harmonic transition-state theory on rev-vdW-DF2 gives SiH3OC(CH3)(CHC(CH3)(O))* → SiH2OC(CH3)(CHC(CH3)(O))* + H* on Rh(111) (remark: this method missed its lab check on barriers; a lower, chelated state may have been missed; the path may rise further; the barrier may be far too high, as the path may not begin at the reactant's lowest pose; it probably has a faster way to split; only an estimate, as no saddle converged; a reactant or product has no intact minimum; further bonds break past the saddle) a log10 of the forward rate constant in s⁻¹ (200 °C) of 2.6, a log10 of the forward rate constant in s⁻¹ (300 °C) of 4.6 and a log10 of the forward rate constant in s⁻¹ (400 °C) of 6.0. harmonic transition-state theory on r2SCAN+rVV10//rev-vdW-DF2 predicts that the reaction MoO(acac)2(OH)* → MoO2(acac)2* + H* on Mo(321) (acac: acetylacetonate) (remark: the same calculation in rev-vdW-DF2 missed its lab check on barriers) has a log10 of the forward rate constant in s⁻¹ (200 °C) of 4.4, a log10 of the forward rate constant in s⁻¹ (300 °C) of 6.0 and a log10 of the forward rate constant in s⁻¹ (400 °C) of 7.1.